HSE06 on r²SCAN geometries gives an O atom (bonded to 3 In; 2.73 Å from the defect) at interstitial H (charge +1; as a hydroxyl; nearest metals Ga at 2.3 Å, In at 2.7 Å, In at 2.8 Å, Ga at 2.8 Å and In at 3.0 Å) in InGaZnO4 with an amorphous structure (remark: such values missed their lab check; a learned potential made the glass) a ¹⁷O C_Q of 5.39 MHz.

r²SCAN predicts that an O atom (bonded to 1 In, 2 Ga and 1 Zn at 1.85 to 2.45 Å) in amorphous oxide with a metal composition of In:Ga:Zn = 2:2:1 (defect-free, melt-quenched sample 3) (remark: such values missed their lab check; a learned potential made the glass; the sign means little, as η is near 1) has a ¹⁷O C_Q of -2.84 MHz and a η_Q of 0.92.

LAK on r²SCAN geometries predicts that an O atom (bonded to 2 In and 2 Zn; 2.94 Å from the defect) at an O vacancy (charge +2; the missing O was bonded to 3 In and 1 Zn; nearest metals Zn at 1.7 Å, In at 2.6 Å, In at 2.7 Å, In at 2.8 Å and Zn at 3.2 Å) in amorphous indium-zinc oxide (1:3 In:Zn) (remark: such values missed their lab check; a learned potential made the glass; includes a lasting rearrangement of the glass) has a ¹⁷O C_Q of -2.34 MHz.

LAK on r²SCAN geometries predicts that an O atom (bonded to 1 In and 2 Ga at 1.83 to 2.12 Å) in amorphous oxide with a metal composition of In:Ga:Zn = 2:1:1 (defect-free, melt-quenched sample 2) (remark: such values missed their lab check; a learned potential made the glass) has a ¹⁷O C_Q of 3.62 MHz.

r²SCAN predicts that an O atom (bonded to 3 In; 1.92 Å from the defect) at interstitial H (charge -1; as a hydroxyl; nearest metals In at 2.7 Å, In at 2.8 Å, In at 2.9 Å, In at 3.0 Å and In at 3.1 Å) in amorphous In2O3 (remark: such values missed their lab check; a learned potential made the glass; it may ionize in a larger cell; metals trap two of the electrons, and in HSE06 such forms are almost never as stable as charge +1) has a ¹⁷O C_Q of 4.84 MHz and a η_Q of 0.24.

LAK on r²SCAN geometries predicts that an O atom (bonded to 2 Ga and 1 Zn; 3.67 Å from the defect) at an O vacancy (charge 0; the missing O was bonded to 1 In, 1 Ga and 1 Zn; nearest metals Ga at 1.6 Å, Zn at 1.6 Å, In at 2.0 Å, In at 3.5 Å and Ga at 3.6 Å) in amorphous oxide with a metal composition of In:Ga:Zn = 2:1:2 (remark: such values missed their lab check; a learned potential made the glass) has a ¹⁷O C_Q of 4.12 MHz.

HSE06 on r²SCAN geometries gives an O atom (bonded to 3 In; 3.05 Å from the defect) at an O vacancy holding one H (charge +1; as H on metal; the missing O was bonded to 3 In and 1 Zn; nearest metals In at 1.9 Å, In at 2.5 Å, In at 2.5 Å, Zn at 2.6 Å and In at 3.3 Å) in amorphous oxide with a metal composition of In:Ga:Zn = 5:1:3 (remark: such values missed their lab check; a learned potential made the glass; includes a lasting rearrangement of the glass) a ¹⁷O C_Q of 5.00 MHz.

HSE06 on r²SCAN geometries predicts that an O atom (bonded to 2 In and 1 Zn; 3.19 Å from the defect) at interstitial H (charge +1; as a hydroxyl; nearest metals Ga at 2.4 Å, In at 2.6 Å, In at 2.6 Å, Zn at 2.7 Å and Zn at 2.9 Å) in amorphous oxide with a metal composition of In:Ga:Zn = 1:3:6 (remark: such values missed their lab check; a learned potential made the glass) has a ¹⁷O C_Q of 5.02 MHz.